Simulation summary

| formula | symmetry | system | measured | method | remark | result |
|---|---|---|---|---|---|---|
| FeCo2Ni | P2/m, monoclinic | - | - | PBEsol | - | a 4.258 Å; b-axis length 2.466 Å; lattice parameter c 4.271 Å; theoretical density 9.117 g/cc; average nearest-neighbour interatomic distance 2.460 Å; conventional-cell β 109.3 degrees |
| InCu7O4 | C2/m, monoclinic | - | - | PBE | - | a 6.479 Å; b-axis length 6.054 Å; lattice parameter c 9.224 Å; theoretical density 5.809 g/cc; average nearest-neighbour interatomic distance 1.917 Å; conventional-cell β 99.80 degrees |
| ZnTe | P6_422, hexagonal | +0.75% biaxial strain in the (0001) plane | unstrained ZnTe (F-43m): density 5.72 g/cm³ | PBEsol | - | a 4.298 Å; lattice parameter c 9.513 Å; theoretical density 6.317 g/cc; average nearest-neighbour interatomic distance 2.671 Å; shortest Te–X distance (X in the first shell) 2.671 Å; longest Te–X distance (X = first-shell neighbor) 2.671 Å |
| SnGe3Si2N8 | Imm2, orthorhombic | -2% biaxial strain in the (001) plane | - | PBEsol | - | a 5.680 Å; b-axis length 5.721 Å; lattice parameter c 8.397 Å; theoretical density 6.144 g/cc; average nearest-neighbour interatomic distance 1.907 Å; shortest Si–X distance (X in the first shell) 1.878 Å |
| cubic PdSe2 | - | +1.6% biaxial strain in the (111) plane | unstrained PdSe2 (distorted pyrite-type orthorhombic, Pbca): density 6.77 g/cm³ | PBE | - | a 6.298 Å; theoretical density 7.033 g/cc; average nearest-neighbour interatomic distance 2.500 Å; shortest Pd–X distance (X in the first shell) 2.617 Å; longest Pd–X distance (X = first-shell neighbor) 2.662 Å; (111) out-of-plane strain -1.801 % |
| AuCu2 | P-3m1 | -3% uniaxial strain along [0001] | - | LDA | - | a 2.748 Å; lattice parameter c 6.017 Å; theoretical density 13.67 g/cc; average nearest-neighbour interatomic distance 2.485 Å; shortest Cu–X distance (X in the first shell) 2.410 Å; longest Cu–X distance (X = first-shell neighbor) 2.748 Å |
| CoNiSi4 | R-3m, rhombohedral | -1% biaxial strain in the (10-10) plane | - | PBEsol | - | a 3.783 Å; lattice parameter c 36.70 Å; theoretical density 5.086 g/cc; average nearest-neighbour interatomic distance 2.269 Å; shortest Co–X distance (X in the first shell) 2.232 Å; longest Co–X distance (X = first-shell neighbor) 2.322 Å |
| ScInAlN3 | P3m1, trigonal | +0.5% biaxial strain in the (0001) plane | - | PBEsol | - | a 3.138 Å; lattice parameter c 7.594 Å; theoretical density 5.868 g/cc; average nearest-neighbour interatomic distance 2.177 Å; shortest N–X distance (X in the first shell) 2.114 Å; longest N–X distance (X = first-shell neighbor) 2.314 Å |
| Mg2NiAs2O8 | P2_1/c, monoclinic | - | - | PBE+U | - | a 5.369 Å; b-axis length 8.408 Å; lattice parameter c 9.099 Å; conventional-cell β 120.2 degrees |
| β-MoSi2 | P6_222, hexagonal | +0.8% uniaxial strain along [1-100] | unstrained MoSi2 (β, CrSi2 type, P6222): a = 4.596, c = 6.55 Å, density 6.32 g/cm³ | PBEsol | - | a 4.603 Å; lattice parameter c 6.557 Å; theoretical density 6.327 g/cc; average nearest-neighbour interatomic distance 2.550 Å; shortest Mo–X distance (X in the first shell) 2.560 Å; longest Mo–X distance (X = first-shell neighbor) 2.685 Å |
| Ge2PbC3 | P3m1, trigonal | -2.25% uniaxial strain along [0001] | - | r2SCAN | - | a 3.407 Å; lattice parameter c 8.473 Å; theoretical density 7.574 g/cc; average nearest-neighbour interatomic distance 1.905 Å; shortest Ge–X distance (X in the first shell) 2.056 Å; longest Ge–X distance (X = first-shell neighbor) 2.081 Å |
| Ga2AlBAs4 | Pm, monoclinic | +0.75% uniaxial strain along [100] | - | PBE | - | a 5.608 Å; b-axis length 3.872 Å; lattice parameter c 7.796 Å; theoretical density 4.679 g/cc; average nearest-neighbour interatomic distance 2.301 Å; shortest Al–X distance (X in the first shell) 2.443 Å |
| BiCrO3 | P4mm, tetragonal | at 6 GPa | BiCrO3 (perovskite, C2/c) at ambient pressure: density 8.715 g/cm³ (from unit-cell volume) | PBEsol | - | a 3.797 Å; lattice parameter c 3.932 Å; theoretical density 9.050 g/cc; average nearest-neighbour interatomic distance 1.994 Å |
| PbCdSnTe4 | R3m, rhombohedral | -4.5% uniaxial strain along [0001] | - | rev-vdW-DF2 | - | a 4.504 Å; lattice parameter c 37.25 Å; theoretical density 7.223 g/cc; average nearest-neighbour interatomic distance 3.062 Å; shortest Pb–X distance (X in the first shell) 3.195 Å; longest Pb–X distance (X = first-shell neighbor) 3.213 Å |
| Mn9InGa2 | P-62m, hexagonal | +1% biaxial strain in the (0001) plane | - | PBEsol | doubtful | a 4.550 Å; lattice parameter c 8.024 Å; theoretical density 8.641 g/cc; average nearest-neighbour interatomic distance 2.451 Å; shortest In–X distance (X in the first shell) 2.627 Å; longest In–X distance (X = first-shell neighbor) 2.653 Å |
| CaF2 | Fm-3m | - | a = 5.451 Å, density 3.18 g/cm³ (CaF2 type) | LDA | - | a 5.326 Å; theoretical density 3.433 g/cc; average nearest-neighbour interatomic distance 2.306 Å; shortest Ca–X distance (X in the first shell) 2.306 Å; longest Ca–X distance (X = first-shell neighbor) 2.306 Å |
| InGaSb2 | Cm | - | - | PBEsol | - | a 23.17 Å; b-axis length 4.465 Å; lattice parameter c 7.749 Å; theoretical density 5.640 g/cc; average nearest-neighbour interatomic distance 2.694 Å; conventional-cell β 109.4 degrees |
| TiRu2Al | P4/mmm, tetragonal | - | - | PBEsol | - | a 3.021 Å; lattice parameter c 6.002 Å; theoretical density 8.395 g/cc; average nearest-neighbour interatomic distance 2.607 Å |
| WAsBr | P-6m2, hexagonal | at 4 GPa | - | rev-vdW-DF2 | - | a 3.110 Å; lattice parameter c 13.39 Å; theoretical density 10.03 g/cc; average nearest-neighbour interatomic distance 2.623 Å; shortest W–X distance (X in the first shell) 2.595 Å; longest W–X distance (X = first-shell neighbor) 2.651 Å |
| Ni2GaBi | Pmn2_1, orthorhombic | +1.5% uniaxial strain along [001] | - | PBE | - | a 4.032 Å; b-axis length 6.191 Å; lattice parameter c 5.249 Å; theoretical density 10.04 g/cc; average nearest-neighbour interatomic distance 2.541 Å; shortest Bi–X distance (X in the first shell) 2.765 Å |
| Nd2Zn3Tl3 | Pmmm, orthorhombic | +0.8% biaxial strain in the (010) plane | - | PBE | - | a 4.554 Å; b-axis length 4.673 Å; lattice parameter c 9.464 Å; theoretical density 9.052 g/cc; average nearest-neighbour interatomic distance 3.226 Å; shortest Zn–X distance (X in the first shell) 3.191 Å |
| CdZn5O6 | Cm | -3% biaxial strain in the (010) plane | - | PBE | - | a 11.88 Å; b-axis length 3.443 Å; lattice parameter c 7.684 Å; theoretical density 5.845 g/cc; average nearest-neighbour interatomic distance 1.997 Å; shortest O–X distance (X in the first shell) 1.958 Å |
| 2H-WSe2 | - | +1.2% biaxial strain in the (0001) plane | unstrained WSe2 (P63/mmc): a = 3.28 Å; unstrained WSe2 (hexagonal, P63/mmc): density 9 g/cm³ | PBE+D3(BJ) | - | a 3.320 Å; lattice parameter c 12.73 Å; theoretical density 9.340 g/cc; average nearest-neighbour interatomic distance 2.543 Å; shortest Se–X distance (X in the first shell) 2.543 Å; longest Se–X distance (X = first-shell neighbor) 2.543 Å |
| GeSi3 | P3m1 | at 2 GPa | - | PBEsol | - | a 3.843 Å; lattice parameter c 6.349 Å; theoretical density 3.208 g/cc; average nearest-neighbour interatomic distance 2.354 Å; shortest Si–X distance (X in the first shell) 2.348 Å; longest Si–X distance (X = first-shell neighbor) 2.399 Å |
| RuAl2Co | Fm-3m, cubic | at 5 GPa | - | PBEsol | - | a 5.768 Å; theoretical density 7.407 g/cc; average nearest-neighbour interatomic distance 2.498 Å; shortest Al–X distance (X in the first shell) 2.498 Å; longest Al–X distance (X = first-shell neighbor) 2.498 Å; dilatation ΔV/V -2.272 % |
| ZrSnS4 | P2/m, monoclinic | - | - | PBE+D3(BJ) | - | a 5.723 Å; b-axis length 3.642 Å; lattice parameter c 6.410 Å; theoretical density 4.205 g/cc; average nearest-neighbour interatomic distance 2.557 Å; conventional-cell β 91.97 degrees |
| Mo3ReS8 | P-6m2, hexagonal | - | - | PBE+D3(BJ) | - | a 3.147 Å; lattice parameter c 24.02 Å; theoretical density 5.888 g/cc; average nearest-neighbour interatomic distance 2.398 Å; shortest S–X distance (X in the first shell) 2.395 Å; longest S–X distance (X = first-shell neighbor) 2.401 Å |
| TaWO4 | Cmmm, orthorhombic | at 5 GPa | - | PBEsol | - | a 6.966 Å; b-axis length 7.000 Å; lattice parameter c 2.743 Å; theoretical density 10.65 g/cc; average nearest-neighbour interatomic distance 1.981 Å |
| CoAl | Pmm2, orthorhombic | - | CoAl (B2, Pm-3m): density 6.14 g/cm³ (from lattice parameters) | PBE | - | a 3.070 Å; b-axis length 4.040 Å; lattice parameter c 7.899 Å; theoretical density 5.827 g/cc; average nearest-neighbour interatomic distance 2.430 Å; shortest Al–X distance (X in the first shell) 2.388 Å |
| SrCaTi2O6 | Fm-3m, cubic | - | - | PBEsol | - | a 7.726 Å; theoretical density 4.601 g/cc; average nearest-neighbour interatomic distance 2.091 Å |
| Li2TaNbO6 | R3, rhombohedral | -0.8% uniaxial strain along [0001] | - | PBE | - | a 5.200 Å; lattice parameter c 13.85 Å; theoretical density 5.896 g/cc; average nearest-neighbour interatomic distance 1.941 Å; shortest Ta–X distance (X in the first shell) 1.914 Å; longest Ta–X distance (X = first-shell neighbor) 2.108 Å |
| Ga4PAs2Sb | Pm, monoclinic | -1.2% biaxial strain in the (001) plane | - | PBE | - | a 5.729 Å; b-axis length 4.052 Å; lattice parameter c 8.270 Å; theoretical density 5.029 g/cc; average nearest-neighbour interatomic distance 2.456 Å; shortest As–X distance (X in the first shell) 2.459 Å |